DFT results

Cd₂STe₃Zn₂ in Amm2, No. 38 | HSE06 | calculated energy gap 1.18 eV
AcCuOTe in P4/nmm, No. 129, (001) biaxial strain, ε∥ = +2%, ε⊥ = 0 | HSE06 | calculated energy gap 2.22 eV
Au₂IRb₃ in Immm, No. 71 | DD-r2SCANH | calculated energy gap 4.42 eV
Pb₄S₃Se₂Sn in Imm2, No. 44 | HSE06 | calculated energy gap 0.54 eV
AlPtV₆ in Pm3̄, No. 200 | r2SCAN+SOC | calculated energy gap 0.00 eV
ReRh₂ in Cmcm, No. 63, pressure: 7.5 GPa | r2SCAN+SOC | calculated energy gap 0.00 eV
PbSe2 in Pnnm | SG4 | calculated energy gap 0.27 eV
CGaW₂ in P6₃/mmc, No. 194, pressure: 4.5 GPa | HSE12 | calculated energy gap 0.00 eV